DFT results

GGA-PBEsol gives face-centered cubic Au (+3% biaxial strain in the (001) plane) an electronic density of states near the Fermi level (within about 0.2 eV) of 0.295 states/eV per atom and an average band velocity magnitude at E$_{F}$ of 13.21 10⁵ m/s.
DFT-LDA predicts that trigonal C1 Pt1 Si1 Sn1 (P3m1, no. 156) (+1.5% biaxial strain in the (0001) plane, other dimensions held) has an electronic density of states near the Fermi level (within about 0.2 eV) of 0.337 states/eV per atom.